First-principles data

Calculations on a Si vacancy near the SiO$_{2}$/4H-SiC interface, with SiO$_{2}$ on both polar faces (4H-SiC(000-1)/SiO$_{2}$, C face, interface 2, 6.4 Å inside the SiC, site coordination 4 C) with r2SCAN meta-GGA (remark: one site in one model; a metastable level in HSE06; the defect moves or rebonds away from this site; a broken-symmetry spin state; the same calculation in HSE06 missed its lab check) yield a (+1/0) charge transition level above the VBM of 4H-SiC of 1.72 eV and a (0/-1) charge transition level above the VBM of 4H-SiC of 1.17 eV.
With B2GP-PLYP-D3(BJ)//ωB97X-D3(BJ), we obtain for the gas-phase ion-pair dissociation e⁻ + TeBr$_{4}$ → TeBr$_{3}$⁺ + Br⁻ + e⁻ (remark: not checked against measurements) a thermodynamic threshold (T = 0 K) of 6.14 eV.
Calculations on N on O's site with added F near the interface of amorphous SiO$_{2}$ on amorphous InGaZnO$_{4}$ (model 2) (1.5 Å deep in a-InGaZnO$_{4}$, measured from interface 1) with HISS (remark: one site in one model; a metastable level in HSE06; includes a wider rearrangement of the stack; the same calculation in HSE06 missed its lab check) yield a (+2/+1) charge transition level above the a-InGaZnO$_{4}$ VBM of 2.01 eV and a (+1/0) charge transition level above the a-InGaZnO$_{4}$ VBM of 1.67 eV.
Calculations on BCl$_{3}$/hydroxylated m-HfO$_{2}$(-111), OH density 2.3 nm⁻² terminal and 2.3 nm⁻² bridging (0.76 intact molecules per nm²) with HSE06-D3//r²SCAN+rVV10 (remark: not checked against measurements; a bond of the surface opens) yield an E$_{ads}$ (negative for stable adsorption) of -2.50 eV.
Calculations on the vacancy-Si pair (V$_{Ga}$–Si$_{Ga}$) in β-Ga$_{2}$O$_{3}$ (C2/m) (charge -1, spin 1/2, on the Ga site with 4 O at a mean 1.84 Å and the Ga site with 4 O at a mean 1.84 Å, about Cs symmetry, nucleus: Ga with 4 O at 1.84 Å, 4.24 Å from the atom with the most spin) with DD-PBE0 on HSE06 geometries (remark: this charge is never the stable one; the isotropic part lacks core polarization) yield a gallium-69 contact hyperfine constant of 6.86 MHz and a b(⁶⁹Ga) (axial hf term, A∥ = a + 2b) of 3.15 MHz.
With rev-vdW-DF2, we obtain for Al(CH$_{3}$CH(CH$_{2}$)CH$_{3}$)2(Me-amd) on Al/Rh-terminated RhAl(110) (Me-amd: N,N'-dimethylacetamidinate) a ΔZPE of adsorption of -0.01 eV, a net Bader charge of the adsorbate of -0.11 e, an adsorbate-induced work function change, one adsorbate per 1.77 nm² of -0.86 eV and a highest unscaled harmonic adsorbate frequency ω$_{max}$ of 3075 cm-1.
Calculations on a vacancy of W in free-standing monolayer WSe2 (2H) under 2% biaxial compression with r²SCAN+rVV10 (remark: such values missed their lab check) yield an E(2−/−) - E$_{VBM}$ of 1.90 eV, an E$_{CBM}$ - E(2−/−) of -0.14 eV and a Fermi-level position of the -1/-2 charge-state transition, with the vacuum level as zero of -3.36 eV.
With r²SCAN+rVV10//rev-vdW-DF2, we obtain for Ni/Si-terminated NiSi(111) with adsorbed Si$_{3}$H$_{8}$ (remark: the same calculation in rev-vdW-DF2 missed its lab check; some starts fell apart, so it may be short-lived) an adsorption energy (negative values indicate binding) of -0.63 eV and an E$_{f}$ (vs. SiH$_{4}$(g), H$_{2}$(g)) of -0.45 eV.
With r²SCAN+rVV10, we obtain for Cu_5 cluster on the clean InP(110) surface (lowest in energy among the flat-lying isomers) a closest Cu···Cu contact within the cluster of 2.31 Å, a minimum distance to surface P atoms of 2.18 Å, a sum of the Bader charges of the cluster atoms of -0.02 e, a cluster-projected net spin moment, Hirshfeld scheme of 0.3 μ_B and an E$_{adh}$, frozen free-cluster reference (positive = bound) of 7.50 eV.
With PBEsol (partly with r²SCAN force constants) + T-matrix and Boltzmann transport, we obtain for a Mg atom occupying a Ga lattice site in GaInO$_{4}$Zn (R3m) (orientationally averaged, ordered configuration, 1×10²⁰ cm⁻³ defects in the -1 charge state, without scattering by free carriers) (remark: the same calculation in r2SCAN missed its lab check on dopants that give free carriers; the real, disordered material conducts heat much less well) a phonon thermal conductivity at 300 K with the defect's mass mismatch but unchanged force constants of 22.7 W/mK.
Calculations on the reaction RhCp(CO)2(g) + 10 HCOOH(g) → Rh(s) + 17 CO(g) + 15/2 H2(g) + 5 H2O(g) with r²SCAN+rVV10//rev-vdW-DF2 (remark: this method missed its lab check, putting depositions too far uphill) yield a reaction energy without zero-point or thermal corrections of 18.22 eV, a reaction free energy ΔG(T = 200 °C, p$_{i}$ = 1 bar for each gas) of 3.24 eV, a reaction free energy ΔG(T = 300 °C, p$_{i}$ = 1 bar for each gas) of 0.63 eV and a reaction free energy ΔG(T = 400 °C, p$_{i}$ = 1 bar for each gas) of -1.98 eV.
Calculations on the reaction Hf(NEtMe)4 → C12H31HfN4* + H* (by C-H scission; Hf(NEtMe)4 = tetrakis(ethylmethylamido)hafnium) at a full inhibitor layer of bis(dimethylamino)dimethylsilane (bound by SiMe2(NMe2)2 → SiC4H12N* + C2H6N*; 1.3 per nm²) on bare W(110) slab (surface cell area 1.48 nm²) with rev-vdW-DF2//r²SCAN+rVV10 (remark: not checked against measurements; an unconfirmed saddle) yield a saddle-point energy relative to the isolated reactants of 1.02 eV, an activation energy from the adsorbed state of 1.75 eV and a change in transition-state energy on inhibition, inhibited minus uninhibited, most favourable site on each surface of 3.84 eV.